We ran r2SCAN meta-GGA on CuAu₂Zn₆ intermetallic (C2/m) and found that its spectral width of the indefinite-permittivity range is 0.00 eV and its interband ε2 averaged over 800–2500 nm is 39. We ran r2SCAN meta-GGA on ordered Ta₀.₆Nb₀.₄ (I4/mmm) and found that its spectral width of the indefinite-permittivity range is 0.00 eV and its interband ε2 averaged over 800–2500 nm is 7.6. When Y₃Cu₈Al₃ intermetallic (Immm) is calculated with r2SCAN meta-GGA, the spectral width of the indefinite-permittivity range is 0.00 eV and the interband ε2 averaged over 800–2500 nm is 54. When La₂Rh₄ZnSn₃ intermetallic (P4̄m2) is calculated with r2SCAN meta-GGA, the spectral width of the indefinite-permittivity range is 0.00 eV and the interband ε2 averaged over 800–2500 nm is 35. When BaMgAg₂In intermetallic (I4̄m2) is calculated with r2SCAN meta-GGA, the spectral width of the indefinite-permittivity range is 0.00 eV and the interband ε2 averaged over 800–2500 nm is 39. We ran r2SCAN meta-GGA on Mg5Zn6 (Cmmm) and found that its spectral width of the indefinite-permittivity range is 0.00 eV and its interband ε2 averaged over 800–2500 nm is 46. We ran r2SCAN meta-GGA on the calcium lanthanum platinum phosphide CaLaPt₂P₂ (P3̄m1) and found that its spectral width of the indefinite-permittivity range is 0.28 eV and its interband ε2 averaged over 800–2500 nm is 22. We ran r2SCAN meta-GGA on Mg₃PdZn intermetallic (C2/m) and found that its spectral width of the indefinite-permittivity range is 0.00 eV and its interband ε2 averaged over 800–2500 nm is 33. We ran r2SCAN meta-GGA on Zr₂NiRh intermetallic (Amm2) and found that its spectral width of the indefinite-permittivity range is 0.00 eV and its interband ε2 averaged over 800–2500 nm is 42. When ScNiSn₃ intermetallic (Cmmm) is calculated with r2SCAN meta-GGA, the spectral width of the indefinite-permittivity range is 0.00 eV and the interband ε2 averaged over 800–2500 nm is 31. We ran r2SCAN meta-GGA on La₂Pd₃CuSn₄ intermetallic (P4̄m2) and found that its spectral width of the indefinite-permittivity range is 0.00 eV and its interband ε2 averaged over 800–2500 nm is 24. We ran r2SCAN meta-GGA on PdCu₅Zn₄ intermetallic (C2/m) and found that its spectral width of the indefinite-permittivity range is 0.00 eV and its interband ε2 averaged over 800–2500 nm is 22. We ran r2SCAN meta-GGA on SrCu₂Al₂ intermetallic (P4/nmm) and found that its spectral width of the indefinite-permittivity range is 0.00 eV and its interband ε2 averaged over 800–2500 nm is 33. We ran r2SCAN meta-GGA on the yttrium nickel phosphide YNi₄P₂ (P4₂/mnm) and found that its spectral width of the indefinite-permittivity range is 0.00 eV and its interband ε2 averaged over 800–2500 nm is 40. We ran r2SCAN meta-GGA on Sc5HfCu6 (Cmmm) and found that its spectral width of the indefinite-permittivity range is 0.00 eV and its interband ε2 averaged over 800–2500 nm is 29. We ran r2SCAN meta-GGA on SrIrIn intermetallic (Pnma) and found that its spectral width of the indefinite-permittivity range is 0.00 eV and its interband ε2 averaged over 800–2500 nm is 29.